[PBEsol] Mn3CuPtNi7 (Pmmm): calculated band gap = 0.00 eV
[HSE06] CoAuSn6 (R-3): calculated band gap = 0.00 eV
[HSE06] ZrPd2Sb (P63/mmc): calculated band gap = 0.00 eV
[r2SCAN+D3(BJ)] C6H4BCl3N2Se (C2/m), at 4.5 GPa: calculated band gap = 1.34 eV